Simulation summary

Compound & Theory & Remark & Nearest-neighbour distance from adsorbate Ir to surface Ir [angstrom] & Shortest interfacial C–Ir bond, adsorbate C to surface Ir [angstrom] & Shortest interfacial O–Ir bond, adsorbate O to surface Ir [angstrom] & r_max(Ir–C), adsorbate-internal bonds [angstrom] & r_max(C–O), adsorbate-internal bonds [angstrom] & Longest C-C bond length in the adsorbate [angstrom] \\
\hline
Ir(CF3C(O)CC(CF3)O)(CO)2 surface species on the (211) facet of Ir & rev-vdW-DF2 & some starts fell apart, so it may be short-lived & 2.73 & 2.04 & 2.06 & 2.12 & 1.33 & 1.54 \\